Computed values

* ordered CdS$_{0.25}$Se$_{0.5}$Te$_{0.25}$ (No. 6), +1.5% axial strain along [010] at fixed cross-section: HSE06@PBE theoretical minimum vertical band gap 0.977 eV
* ordered Sc$_{0.5}$In$_{0.5}$N (No. 156), under an applied pressure of 5 GPa: GW (G0W0 from PBE) theoretical minimum vertical band gap 2.360 eV